Task: estimate the r2SCAN+U shifted to the HSE06 gap result for triclinic Ce1 Hf1 O6 V2 in P1, #1.
Answer: calculated absorption edge offset above Eg 0.06 eV, direct absorption onset at α = 10 μm⁻¹ 2.46 eV, absorption coefficient at 589 nm from direct transitions 0.00 per μm and ideal solar cell efficiency for a 0.5 μm thick absorber with direct absorption only 13.3 %

Task: estimate the r2SCAN shifted to the HSE06 gap result for monoclinic Ag1 Ca1 O8 Se2 in C2/m, #12.
Answer: calculated absorption edge offset above Eg 0.08 eV, direct absorption onset at α = 10 μm⁻¹ 2.25 eV, absorption coefficient at 589 nm from direct transitions 0.00 per μm and ideal solar cell efficiency for a 0.5 μm thick absorber with direct absorption only 17.3 %

Task: estimate the r2SCAN+rVV10 shifted to the HSE06 gap result for BaGeSe3 in C2/m.
Answer: calculated absorption edge offset above Eg 0.32 eV, direct absorption onset at α = 10 μm⁻¹ 2.82 eV, absorption coefficient at 589 nm from direct transitions 0.00 per μm and ideal solar cell efficiency for a 0.5 μm thick absorber with direct absorption only 11.9 %

Task: estimate the r2SCAN shifted to the HSE06 gap result for LiCmSe2 in I41/amd.
Answer: calculated absorption edge offset above Eg 0.35 eV, direct absorption onset at α = 10 μm⁻¹ 3.05 eV, absorption coefficient at 589 nm from direct transitions 0.00 per μm and ideal solar cell efficiency for a 0.5 μm thick absorber with direct absorption only 6.5 %

Task: estimate the r2SCAN shifted to the HSE06 gap result for Rb2AgZnF6 in I4/mmm.
Answer: calculated absorption edge offset above Eg 0.18 eV, direct absorption onset at α = 10 μm⁻¹ 2.39 eV, absorption coefficient at 589 nm from direct transitions 0.00 per μm and ideal solar cell efficiency for a 0.5 μm thick absorber with direct absorption only 14.3 %

Task: estimate the r2SCAN+rVV10 shifted to the HSE06 gap result for monoclinic Mo1 Na2 S4 in P21/m, #11.
Answer: calculated absorption edge offset above Eg 0.32 eV, direct absorption onset at α = 10 μm⁻¹ 2.53 eV, absorption coefficient at 589 nm from direct transitions 0.013 per μm and ideal solar cell efficiency for a 0.5 μm thick absorber with direct absorption only 14.5 %

Q: What does r2SCAN+rVV10 shifted to the HSE06 gap give for Ra2TeSe2 in I4/mmm?
A: The calculated absorption edge offset above Eg is 0.53 eV, the direct absorption onset at α = 10 μm⁻¹ is 2.76 eV, the absorption coefficient at 589 nm from direct transitions is 0.00 per μm and the ideal solar cell efficiency for a 0.5 μm thick absorber with direct absorption only is 8.4 %.

Task: estimate the r2SCAN+rVV10 shifted to the HSE06 gap result for orthorhombic Br9 Nb2 Rb5 S4 in Immm, #71.
Answer: calculated absorption edge offset above Eg 0.55 eV, direct absorption onset at α = 10 μm⁻¹ 3.84 eV, absorption coefficient at 589 nm from direct transitions 0.00 per μm and ideal solar cell efficiency for a 0.5 μm thick absorber with direct absorption only 2.5 %

Task: estimate the r2SCAN+rVV10 shifted to the HSE06 gap result for hexagonal As1 Fr2 Na1 in P63/mmc, #194.
Answer: calculated absorption edge offset above Eg 0.22 eV, direct absorption onset at α = 10 μm⁻¹ 1.75 eV, absorption coefficient at 589 nm from direct transitions 60 per μm and ideal solar cell efficiency for a 0.5 μm thick absorber with direct absorption only 6.6 %

Q: What does r2SCAN+rVV10 shifted to the HSE06 gap give for tetragonal O1 Ra2 Sb2 Sr2 in I4/mmm, #139?
A: The calculated absorption edge offset above Eg is 0.03 eV, the direct absorption onset at α = 10 μm⁻¹ is 2.49 eV, the absorption coefficient at 589 nm from direct transitions is 6.2 per μm and the ideal solar cell efficiency for a 0.5 μm thick absorber with direct absorption only is 31.1 %.

Task: estimate the r2SCAN+rVV10 shifted to the HSE06 gap result for Sr8As5I in I-4.
Answer: calculated absorption edge offset above Eg 0.04 eV, direct absorption onset at α = 10 μm⁻¹ 2.43 eV, absorption coefficient at 589 nm from direct transitions 0.00 per μm and ideal solar cell efficiency for a 0.5 μm thick absorber with direct absorption only 18.9 %

Q: What does r2SCAN+rVV10 shifted to the HSE06 gap give for monoclinic As2 B1 K2 Na1 in C2/m, #12?
A: The calculated absorption edge offset above Eg is 0.48 eV, the direct absorption onset at α = 10 μm⁻¹ is 2.78 eV, the absorption coefficient at 589 nm from direct transitions is 0.00 per μm and the ideal solar cell efficiency for a 0.5 μm thick absorber with direct absorption only is 10.7 %.

Q: What does r2SCAN+U+rVV10 shifted to the HSE06 gap give for monoclinic Cr1 I6 Na1 Rb2 in C2/m, #12?
A: The calculated absorption edge offset above Eg is 0.12 eV, the direct absorption onset at α = 10 μm⁻¹ is 2.39 eV, the absorption coefficient at 589 nm from direct transitions is 0.00 per μm and the ideal solar cell efficiency for a 0.5 μm thick absorber with direct absorption only is 17.9 %.

Task: estimate the r2SCAN+rVV10 shifted to the HSE06 gap result for trigonal Ba1 Sb2 Sr2 in P-3m1, #164.
Answer: calculated absorption edge offset above Eg 0.48 eV, direct absorption onset at α = 10 μm⁻¹ 2.36 eV, absorption coefficient at 589 nm from direct transitions 0.00 per μm and ideal solar cell efficiency for a 0.5 μm thick absorber with direct absorption only 14.5 %

Q: What does r2SCAN+rVV10 shifted to the HSE06 gap give for C14H4N4O2S2 in P21/c?
A: The calculated absorption edge offset above Eg is 0.50 eV, the direct absorption onset at α = 10 μm⁻¹ is 2.69 eV, the absorption coefficient at 589 nm from direct transitions is 0.00 per μm and the ideal solar cell efficiency for a 0.5 μm thick absorber with direct absorption only is 12.2 %.

Q: What does r2SCAN shifted to the HSE06 gap give for hexagonal Cu1 Ge1 Se7 Tb3 in P63, #173 (remark: 4f levels left out)?
A: The calculated absorption edge offset above Eg is 0.31 eV, the direct absorption onset at α = 10 μm⁻¹ is 2.99 eV, the absorption coefficient at 589 nm from direct transitions is 0.0067 per μm and the ideal solar cell efficiency for a 0.5 μm thick absorber with direct absorption only is 12.9 %.

Q: What does r2SCAN shifted to the HSE06 gap with spin–orbit coupling give for tetragonal Bi1 Ga1 Ni2 Ti2 in I-42d, #122?
A: The calculated absorption edge offset above Eg is 0.45 eV, the direct absorption onset at α = 10 μm⁻¹ is 1.33 eV, the absorption coefficient at 589 nm from direct transitions is 61 per μm and the ideal solar cell efficiency for a 0.5 μm thick absorber with direct absorption only is 13.6 %.

Task: estimate the r2SCAN+rVV10 shifted to the HSE06 gap result for CuNpBr6 in C2.
Answer: calculated absorption edge offset above Eg 0.09 eV, direct absorption onset at α = 10 μm⁻¹ 1.78 eV, absorption coefficient at 589 nm from direct transitions 1.0 per μm and ideal solar cell efficiency for a 0.5 μm thick absorber with direct absorption only 24.9 %

Q: What does r2SCAN shifted to the HSE06 gap give for tetragonal Cl2 F4 Ir1 K1 in P42/mcm, #132?
A: The calculated absorption edge offset above Eg is 0.75 eV, the direct absorption onset at α = 10 μm⁻¹ is 2.34 eV, the absorption coefficient at 589 nm from direct transitions is 0.057 per μm and the ideal solar cell efficiency for a 0.5 μm thick absorber with direct absorption only is 8.2 %.

Q: What does r2SCAN shifted to the HSE06 gap give for monoclinic Ca1 Hf1 Na2 Se4 in P2/m, #10?
A: The calculated absorption edge offset above Eg is 0.18 eV, the direct absorption onset at α = 10 μm⁻¹ is 3.17 eV, the absorption coefficient at 589 nm from direct transitions is 1.9 per μm and the ideal solar cell efficiency for a 0.5 μm thick absorber with direct absorption only is 21.0 %.

Q: What does r2SCAN+rVV10 shifted to the HSE06 gap give for tetragonal Cu1 P1 Rb1 S4 in I4/mcm, #140?
A: The calculated absorption edge offset above Eg is 0.05 eV, the direct absorption onset at α = 10 μm⁻¹ is 1.99 eV, the absorption coefficient at 589 nm from direct transitions is 66 per μm and the ideal solar cell efficiency for a 0.5 μm thick absorber with direct absorption only is 12.7 %.

Task: estimate the r2SCAN shifted to the HSE06 gap result for monoclinic N2 Nd4 Se3 in C2/c, #15 (remark: 4f levels left out).
Answer: calculated absorption edge offset above Eg 0.28 eV, direct absorption onset at α = 10 μm⁻¹ 3.24 eV, absorption coefficient at 589 nm from direct transitions 0.00 per μm and ideal solar cell efficiency for a 0.5 μm thick absorber with direct absorption only 12.4 %

Q: What does r2SCAN+rVV10 shifted to the HSE06 gap give for monoclinic As2 S2 Se1 in P21/c, #14?
A: The calculated absorption edge offset above Eg is 0.62 eV, the direct absorption onset at α = 10 μm⁻¹ is 2.84 eV, the absorption coefficient at 589 nm from direct transitions is 0.087 per μm and the ideal solar cell efficiency for a 0.5 μm thick absorber with direct absorption only is 11.1 %.

Task: estimate the r2SCAN shifted to the HSE06 gap result for tetragonal In1 Pd2 Sb1 Ti2 in I-42d, #122.
Answer: calculated absorption edge offset above Eg 0.25 eV, direct absorption onset at α = 10 μm⁻¹ 1.36 eV, absorption coefficient at 589 nm from direct transitions 66 per μm and ideal solar cell efficiency for a 0.5 μm thick absorber with direct absorption only 20.2 %

Task: estimate the r2SCAN+rVV10 shifted to the HSE06 gap result for rhombohedral Ge1 In1 Te3 in R-3, #148.
Answer: calculated absorption edge offset above Eg 0.32 eV, direct absorption onset at α = 10 μm⁻¹ 1.76 eV, absorption coefficient at 589 nm from direct transitions 18 per μm and ideal solar cell efficiency for a 0.5 μm thick absorber with direct absorption only 24.3 %

Task: estimate the r2SCAN+rVV10 shifted to the HSE06 gap result for monoclinic Ag1 Rb1 S1 Te2 Zr1 in P21/m, #11.
Answer: calculated absorption edge offset above Eg 0.32 eV, direct absorption onset at α = 10 μm⁻¹ 1.92 eV, absorption coefficient at 589 nm from direct transitions 13 per μm and ideal solar cell efficiency for a 0.5 μm thick absorber with direct absorption only 11.8 %

Task: estimate the r2SCAN+U shifted to the HSE06 gap result for triclinic Mn1 O24 P6 V5 in P1, #1.
Answer: calculated absorption edge offset above Eg 0.02 eV, direct absorption onset at α = 10 μm⁻¹ 0.83 eV, absorption coefficient at 589 nm from direct transitions 1.8 per μm and ideal solar cell efficiency for a 0.5 μm thick absorber with direct absorption only 19.9 %

Task: estimate the r2SCAN+U shifted to the HSE06 gap result for rhombohedral Ce1 K1 O2 in R-3m, #166.
Answer: calculated absorption edge offset above Eg 0.09 eV, direct absorption onset at α = 10 μm⁻¹ 6.16 eV, absorption coefficient at 589 nm from direct transitions 0.00 per μm and ideal solar cell efficiency for a 0.5 μm thick absorber with direct absorption only 6.4 %

Q: What does r2SCAN+rVV10 shifted to the HSE06 gap give for trigonal Bi1 Hg1 I1 Te1 in P3m1, #156?
A: The calculated absorption edge offset above Eg is 0.20 eV, the direct absorption onset at α = 10 μm⁻¹ is 2.21 eV, the absorption coefficient at 589 nm from direct transitions is 5.5 per μm and the ideal solar cell efficiency for a 0.5 μm thick absorber with direct absorption only is 25.2 %.

Task: estimate the r2SCAN shifted to the HSE06 gap with spin–orbit coupling result for rhombohedral Bi1 Rb1 S1 Se1 in R3m, #160.
Answer: calculated absorption edge offset above Eg 0.42 eV, direct absorption onset at α = 10 μm⁻¹ 2.02 eV, absorption coefficient at 589 nm from direct transitions 16 per μm and ideal solar cell efficiency for a 0.5 μm thick absorber with direct absorption only 19.5 %

Task: estimate the r2SCAN shifted to the HSE06 gap result for CdSnO3 in Pnma.
Answer: calculated absorption edge offset above Eg 0.71 eV, direct absorption onset at α = 10 μm⁻¹ 3.95 eV, absorption coefficient at 589 nm from direct transitions 0.00 per μm and ideal solar cell efficiency for a 0.5 μm thick absorber with direct absorption only 2.5 %

Q: What does r2SCAN shifted to the HSE06 gap give for Fr2LiPd3F12 in R-3m?
A: The calculated absorption edge offset above Eg is 0.21 eV, the direct absorption onset at α = 10 μm⁻¹ is 2.56 eV, the absorption coefficient at 589 nm from direct transitions is 0.00 per μm and the ideal solar cell efficiency for a 0.5 μm thick absorber with direct absorption only is 14.5 %.